Computed values

PBEsol predicts that an I substitutional on Cl (I_{Cl}) in tetragonal Sr2HFCl2 [P-4m2] (1 in 16) has a substitution energy of 1.46 eV.

HSE06 predicts that the neutral Ga vacancy (V_{Ga}) in tetragonal intermetallic Pt6AuGa [P4/mmm] (32-atom cell, from the pure elements) (remark: doubtful: it includes the strain energy of another functional's geometry) has a formation energy of 2.91 eV.

PBEsol gives neutral Se on the In site (Se_{In}) in a sheet of InSb2Se (36-atom cell) a density of states within about 0.4 eV of the Fermi level of 0.395 states/eV per atom.

r2SCAN gives the neutral Ge vacancy (V_{Ge}) (site 2 of 2) in rhombohedral Ti2Pt2GeSi [R3m] (48-atom cell) a mean outward shift of the defect site's first shell of neighbours of 0.026 Å and a largest shift of a host atom of 0.036 Å.

r2SCAN+SOC predicts that a Ge substitutional on Ga (Ge_{Ga}) in tetragonal intermetallic Pt2AgGa [P4/mmm] (1 in 8) has a density of states within about 0.4 eV of the Fermi level of 0.249 states/eV per atom.

HISS gives hexagonal intermetallic FePdNi6 [P-6m2] a largest spin moment on one atom of 3.408 μB.

optB86b-vdW gives tetragonal intermetallic BaAu2GaAl [P4/nmm] (remark: doubtful: it includes the strain energy of another functional's geometry) a formation energy of -0.63 eV/atom.

r2SCAN+D3(BJ)-ATM predicts that Ge substituting for Ga in In3GaSb4 [P-4m2] (1 in 4) (remark: doubtful) has a net spin moment of the cell of 0.277 μB and a largest spin moment on one atom of 0.040 μB.

HSE06 gives the neutral O vacancy (V_{O}) (site 3 of 3) in tetragonal Ba3Ta2O7 (barium tantalum oxide) [I4/mmm] (24-atom cell, from the pure elements) (remark: doubtful: it includes the strain energy of another functional's geometry) a formation energy of 6.37 eV.

TASK gives the (1 1 0) facet of orthorhombic HgSe (mercury selenide) [Pmn21] (7.8 Å film) an ionization energy of 5.57 eV. Experiment gives HgSe (F-43m) an ionisation energy of 5.8 eV (photoelectric threshold).

PBEsol predicts that the neutral C interstitial (C_{i}) in hexagonal intermetallic SrMgCu2 [P63/mmc] (32-atom cell, from the pure elements) has a formation energy of 1.69 eV.

r2SCAN gives a Sn substitutional on Sb (Sn_{Sb}) (next to 4 Ga) in orthorhombic Ga3AlSb4 (gallium aluminum antimonide) [Amm2] (1 in 16) a lattice constant a of 4.344 Å, a lattice constant b of 8.708 Å, a lattice constant c of 12.28 Å, a mean distance from the doped site to its 4 nearest neighbours of 2.624 Å and a change in volume per atom of -0.007 %.

PBEsol predicts that Fe substituting for Mn in a sheet of MnS2 (14.3% Fe) has a work function of 5.70 eV.

PBEsol gives a neutral Au vacancy in K2AuAgO4 [Amm2] (32-atom cell, from the pure elements) a formation energy of 4.35 eV.

HSE06 gives neutral Zr on the Ta site (Zr_{Ta}) (site 2 of 2) in monoclinic HfZr3Ta2N6 (hafnium zirconium tantalum nitride) [Cm] (36-atom cell, from the pure elements) (remark: doubtful: it includes the strain energy of another functional's geometry) a formation energy of -1.33 eV.

r2SCAN+SOC predicts that the (10-10) facet of hexagonal Hf6PtSe2 (hafnium platinum selenide) [P-62m] (12.8 Å film) has a work function of 3.80 eV.